DFT results

formula, symmetry, system, measured, theory, remark, result
PdNiSi, "P3m1, No. 156", uniaxial strain ∥ [11̄00]: +1.5%, -, r2SCAN meta-GGA, doubtful: it relaxed to a cell whose proportions differ from the given one's by over 8%, atomic volume 13.2 Å³ per atom
ordered CdS₀.₅Se₀.₅, "P3m1, No. 156", -, -, DFT-LDA, -, formation enthalpy -0.60 eV per atom
Pt₃Au, "Pm3̄m, No. 221", -, -, PET-OMAD-S (machine-learned potential), without LO-TO splitting, highest optical phonon frequency at Γ 186 1/cm
ordered Mg₀.₅Hg₀.₅S, "R3m, No. 160", "(0001) biaxial strain, ε = +3%", -, r2SCAN meta-GGA, without LO-TO splitting, highest optical phonon frequency at Γ 326 1/cm
K₂FeGe₂O₆, "C222₁, No. 20", -, -, r2SCAN meta-GGA, -, magnetic moment 0.36 μB/atom
Ba₂H₃NO₆, "P6̄2m, No. 189", +3.6% biaxial (0001) strain at constant perpendicular cell length, -, HSE06@PBE, -, calculated energy gap 4.87 eV
PbHg₆Te₇, "R3m, No. 160", -, -, MACE-MPA-0 (machine-learned potential), -, atomic volume 38.6 Å³ per atom
AgBiNCl, "R3m, No. 160", under 2 GPa pressure, -, DFT-LDA, -, atomic volume 18.2 Å³ per atom
HfMo2N3, P-3m1, -, -, TPSS, doubtful: it includes the strain energy of another functional's geometry, formation enthalpy -0.70 eV per atom
La₃In₄Cl, "I4/mcm, No. 140", "(100) biaxial strain, ε = -4.5%", -, PET-OMat-S (machine-learned potential), -, "total energy per atom referenced to zero strain 44.60 meV per atom; average in-plane normal stress (+ tensile, − compressive) -5.948 GPa"
Au₂CuIn₃Sn₆, "Cm, No. 8", -, -, MACE-MPA-0 (machine-learned potential), -, Voigt–Reuss–Hill shear modulus 6.61 GPa; Young's modulus E in the Hill approximation 18.92 GPa
hexagonal CuSe, -, +3% biaxial (0001) strain at constant perpendicular cell length, -, DFT (PBEsol), -, calculated energy gap 0.00 eV
Y₂Mn₁₂P₇, "P6̄, No. 174", -, -, DFT (PBE), -, atomic volume 12.8 Å³ per atom
NbTiO₄, "P4/mmm, No. 123", -, -, LAK, -, density of states N(E) averaged over approximately EF ± 0.2 eV 0.555 states/eV per atom; spin polarization near EF 99.96 %; maximum atom-resolved spin moment 0.611 μB
ordered GaTe₀.₂₅Se₀.₇₅, "P2/m, No. 10", "(001) biaxial strain, ε = +1.5%", -, DFT-LDA, -, calculated energy gap 0.26 eV
SnF₂, "Fm3̄m, No. 225", -, -, PBE0@PBE, -, calculated energy gap 5.09 eV
SnO, "Pbcm, No. 57", -, SnO (P4/nmm): band gap = 0.7 eV, GLLB-SC, -, calculated energy gap 2.94 eV
SnGeSi₄, "C222, No. 21", -, -, DFT (PBEsol), -, formation enthalpy 0.09 eV per atom
MoS₂, -, "ultrathin sheet, +4% in-plane biaxial strain", -, LAK, doubtful: the differences between the cells may be largely numerical noise or rounding; without LO-TO splitting, highest optical phonon frequency at Γ 449 1/cm
Co₂NiAl, "P6̄m2, No. 187", -, -, EAM (force field), doubtful: it relaxed to a cell whose proportions differ from the given one's by over 8%, Voigt–Reuss–Hill shear modulus 43.79 GPa; Young's modulus E in the Hill approximation 117.1 GPa; C11 187.0 GPa; C12 102.8 GPa; C13 74.16 GPa; C33 205.2 GPa
Y₃O₄Cl, "P4/mmm, No. 123", -, -, MACE-MPA-0 (machine-learned potential), without LO-TO splitting, highest optical phonon frequency at Γ 539 1/cm
Se, "Pm3̄m, No. 221", "(001) biaxial strain, ε = +1.2%", -, DFT (PBEsol), doubtful, total energy per atom referenced to zero strain 3.811 meV per atom
FeCo₂, "C2/m, No. 12", "(001) biaxial strain, ε = +3%", -, MEAM (force field), -, atomic volume 11.3 Å³ per atom
MoSn₂S₆, "C2/m, No. 12", "(001) biaxial strain, ε = -1.2%", -, rev-vdW-DF2, -, longest Sn–X distance (X = first-shell neighbor) 2.641 Å; strain perpendicular to the (001) plane 0.593 %